Calculated properties

1. amorphous Al$_{2}$O$_{3}$ with 7.2 OH/nm², reaction AlMe3 → AlMe2* + Me* (AlMe3 = trimethylaluminium), supercell area of 1.11 nm²: optB88-vdW//r²SCAN+rVV10 (remark: r2SCAN+rVV10 missed its lab check on barriers; one patch of a glass that a learned potential made; other bonds change too; the slab has a lower form) transition-state energy relative to the separated reactants -1.18 eV
2. amorphous TiO$_{2}$ with 4.1 OH/nm², reaction Ru(tmm)(CO)3 → Ru(tmm)(CO)2* + CO (Ru(tmm)(CO)3 = tricarbonyl(trimethylenemethane)ruthenium) at a full inhibitor layer of trimethoxy(propyl)silane (bound by Si(nPr)(OMe)3 + H* → SiC5H13O2* + CH4O; 2.0 per nm²), less one molecule per cell,, supercell area of 1.46 nm²: HSE06-D3(BJ)//r²SCAN+rVV10 (remark: not checked against measurements; an unconfirmed saddle; one patch of a glass that a learned potential made) transition-state energy relative to the separated reactants 1.18 eV, activation energy from the adsorbed state 2.10 eV, E$_{TS}$(inhibited) − E$_{TS}$(uninhibited), each at its best site 0.38 eV
3. methylated amorphous SiO$_{2}$ as a model for SiOCH, with 2.8 Si–CH$_{3}$ nm⁻² and 1.4 OH nm⁻², reaction O-H* + Ru(dmpd)2 → O-Ru(dmpd)* + Hdmpd (Ru(dmpd)2 = bis(2,4-dimethylpentadienyl)ruthenium) at a full inhibitor layer of (dimethylamino)trimethylsilane (bound by SiMe3(NMe2) + H* → SiC3H9* + C2H7N; 0.7 per nm²), supercell area of 1.45 nm²: HSE06-D3(BJ)//r²SCAN+rVV10 (remark: not checked against measurements; one patch of a glass that a learned potential made; the slab may have a lower form) transition-state energy relative to the separated reactants 1.04 eV, activation energy from the adsorbed state 1.79 eV, E$_{TS}$(inhibited) − E$_{TS}$(uninhibited), each at its best site 0.69 eV, reaction energy from the separated reactants to the adsorbed products 0.38 eV, ΔE$_{r}$ for non-interacting reactants going to non-interacting products 1.21 eV
4. clean Mo(110), reaction SiH3(NiPr2) → SiH3* + NiPr2* (SiH3(NiPr2) = (diisopropylamino)silane) at a full inhibitor layer of butanethiol (bound by BuSH → C4H9S* + ½ H2; 5.9 per nm²), less one molecule per cell,, supercell area of 1.54 nm²: rev-vdW-DF2//r²SCAN+rVV10 (remark: not checked against measurements; from a constrained structure, not a true saddle; the inhibitors move aside, over an unknown barrier) transition-state energy relative to the separated reactants 2.33 eV, activation energy from the adsorbed state 2.76 eV, E$_{TS}$(inhibited) − E$_{TS}$(uninhibited), each at its best site 4.70 eV
5. bare Cu(111), reaction [C2H5O]* + RuCp2 → C5H5* + [C2H5O]Ru(C5H5) (RuCp2 = bis(cyclopentadienyl)ruthenium) at a full inhibitor layer of ethanol (bound by EtOH → C2H5O* + ½ H2; 4.7 per nm²), 1.48 nm² cell: rev-vdW-DF2//r²SCAN+rVV10 (remark: not checked against measurements; a lower path may exist; an inhibitor lifts off the surface, over an unknown barrier; from a constrained structure, not a true saddle; the true top may be higher) transition-state energy relative to the separated reactants 2.50 eV, activation energy from the adsorbed state 2.96 eV
6. clean W(110), reaction Hf(NEtMe)4 → C12H31HfN4* + H* (by C-H scission; Hf(NEtMe)4 = tetrakis(ethylmethylamido)hafnium) at a full inhibitor layer of aniline (bound by aniline → C6H6N* + ½ H2; 2.0 per nm²), less one molecule per cell,, supercell area of 1.48 nm²: rev-vdW-DF2//r²SCAN+rVV10 (remark: not checked against measurements; an unconfirmed saddle) transition-state energy relative to the separated reactants -1.26 eV, activation energy from the adsorbed state 0.30 eV, E$_{TS}$(inhibited) − E$_{TS}$(uninhibited), each at its best site 1.57 eV
7. amorphous Si$_{3}$N$_{4}$ surface with 4.3 NH$_{2}$ nm⁻² and 4.3 NH nm⁻², reaction N-H* + Hf(MeCp)2Me(OMe) → N-Hf(MeCp)2Me* + MeOH (Hf(MeCp)2Me(OMe) = methoxo(methyl)bis(methylcyclopentadienyl)hafnium) at a full inhibitor layer of acetylacetone (enol) (bound by Hacac + NH2* → C5H7O2* + NH3; 3.4 per nm²), supercell area of 1.16 nm²: r²SCAN+rVV10 (remark: not checked against measurements; from a constrained structure, not a true saddle; its edge-sharing tetrahedra may be unusually reactive; one patch of a glass that a learned potential made; the slab has a lower form) transition-state energy relative to the separated reactants 7.68 eV, activation energy from the adsorbed state 8.49 eV, E$_{TS}$(inhibited) − E$_{TS}$(uninhibited), each at its best site 7.76 eV
8. hydroxylated monoclinic ZrO$_{2}$($\bar{1}$11) facet bearing 4.5 bridging OH groups per square nanometer, reaction O-H* + Hf(NMe2)4 → O-Hf(NMe2)3* + HNMe2 (Hf(NMe2)4 = tetrakis(dimethylamido)hafnium) at a full inhibitor layer of (dimethylamino)trimethylsilane (bound by SiMe3(NMe2) + H* → SiC3H9* + C2H7N; 3.0 per nm²), supercell area of 1.33 nm²: HSE06-D3(BJ)//r²SCAN+rVV10 (remark: not checked against measurements; from a constrained structure, not a true saddle) transition-state energy relative to the separated reactants 3.09 eV, activation energy from the adsorbed state 3.87 eV, E$_{TS}$(inhibited) − E$_{TS}$(uninhibited), each at its best site 5.79 eV
9. amorphous HfO$_{2}$ with 6.7 OH/nm², reaction O-H* + HfCp(NMe2)3 → O-Hf(C5H5)(NMe2)2* + HNMe2 (HfCp(NMe2)3 = (cyclopentadienyl)tris(dimethylamido)hafnium) at a full inhibitor layer of methanethiol (bound by MeSH + OH* → CH3S* + H2O; 3.3 per nm²), less one molecule per cell,, supercell area of 1.19 nm²: HSE06-D3(BJ)//r²SCAN+rVV10 (remark: not checked against measurements; one patch of a glass that a learned potential made) transition-state energy relative to the separated reactants -1.05 eV, activation energy from the adsorbed state 0.46 eV, E$_{TS}$(inhibited) − E$_{TS}$(uninhibited), each at its best site 0.70 eV, ΔE$_{r}$ for non-interacting reactants going to non-interacting products -1.33 eV
10. clean Ru(0001), reaction [C4H7O]* + Hf(NEtMe)4 → NEtMe* + [C4H7O]Hf(NEtMe)3* (Hf(NEtMe)4 = tetrakis(ethylmethylamido)hafnium) at a full inhibitor layer of butanal (bound by butanal → C4H7O* + ½ H2; 3.8 per nm²), supercell area of 1.57 nm²: r²SCAN+rVV10 (remark: not checked against measurements; from a constrained structure, not a true saddle) transition-state energy relative to the separated reactants 1.15 eV, activation energy from the adsorbed state 2.00 eV
11. bare TiN(100), reaction Ru(tmm)(CO)3 → Ru(tmm)(CO)2* + CO* (Ru(tmm)(CO)3 = tricarbonyl(trimethylenemethane)ruthenium) at a full inhibitor layer of 1-hexyne (bound by BuCCH → C6H9* + ½ H2; 5.6 per nm²), 1.78 nm² cell: rev-vdW-DF2//r²SCAN+rVV10 (remark: not checked against measurements; a higher saddle may lie on the way; a spectator ligand has slipped on or left its metal; an unconfirmed saddle; the inhibitors move aside, over an unknown barrier) transition-state energy relative to the separated reactants 2.56 eV, E$_{TS}$(inhibited) − E$_{TS}$(uninhibited), each at its best site 2.85 eV
12. clean Co(0001), reaction MoCl5 → MoCl4* + Cl* at a full inhibitor layer of acetic acid (bound by AcOH → C2H3O2* + ½ H2; 6.8 per nm²), supercell area of 1.47 nm²: rev-vdW-DF2//r²SCAN+rVV10 (remark: not checked against measurements; from a constrained structure, not a true saddle; the inhibitors move aside, over an unknown barrier) transition-state energy relative to the separated reactants 0.52 eV
13. Si$_{2}$N$_{2}$O in non-crystalline form, reaction Si-O + H2 → Si-H + H-O of one molecule with one Si-O bond, at one 1.68 Å bond in a bridge with Si–O–Si angle 89°, chosen for an energetically low product, nearest neighbours 3 O and 1 N for the attacked Si and 2 Si for the leaving O: r²SCAN+rVV10 (remark: barely checked against measurements; a learned potential made the glass; probably about 0.2 eV too low, to judge by coupled cluster on molecules) E(TS) − E(free molecule) − E(empty glass) 2.32 eV, activation barrier ΔE‡ referenced to the molecule's most stable precursor state at the bond 2.01 eV
14. Mo native oxide, modeled as a-MoO$_{3}$ with 4.1 OH/nm², reaction O-H* + Ru(tmm)(CO)3 → O-Ru(CO)3(tmm·H)* (Ru(tmm)(CO)3 = tricarbonyl(trimethylenemethane)ruthenium) at a full inhibitor layer of (dimethylamino)trimethylsilane (bound by SiMe3(NMe2) + H* → SiC3H9* + C2H7N; 2.7 per nm²), supercell area of 1.46 nm²: optB88-vdW//r²SCAN+rVV10 (remark: not checked against measurements; a higher saddle may lie on the way; a surface atom is drawn up, over an unknown barrier; an unconfirmed saddle; one patch of a glass that a learned potential made) transition-state energy relative to the separated reactants 0.89 eV, activation energy from the adsorbed state 1.57 eV, E$_{TS}$(inhibited) − E$_{TS}$(uninhibited), each at its best site 0.89 eV
15. amorphous HfAl2O5, reaction Al-O + NH3 → Al-NH2 + H-O of one molecule with one Al-O bond, at one 1.79 Å bond picked as typical, with the attacked Al bonded to 4 O, and the leaving O to 1 Al and 2 Hf at angles of 120° and 128° to the bond: r²SCAN on r²SCAN+rVV10 geometries (remark: barely checked against measurements; a learned potential made the glass; other bonds change too; probably about 0.2 eV too low, to judge by coupled cluster on molecules; the search is unsure in glasses with a metal; the attacked bond doesn't fully break; a higher saddle may lie on the way) E(TS) − E(free molecule) − E(empty glass) 2.94 eV
16. borophosphosilicate glass with three B and two P to 14 Si (modelled as Si28B6P4O75), reaction P-O + H2O → P-OH + H-O of one molecule with one P-O bond, at one 1.58 Å bond picked for a low transition state, with the attacked P bonded to 4 O, and the leaving O to 1 P and 1 Si at an angle of 131° to the bond: rev-vdW-DF2 on r²SCAN+rVV10 geometries (remark: barely checked against measurements; the glass is a bond-switching model; other bonds change too; probably about 0.2 eV too low, to judge by coupled cluster on molecules; the highest of 3 saddles; the H passes by way of another atom; a higher saddle may lie on the way) E(TS) − E(free molecule) − E(empty glass) 0.74 eV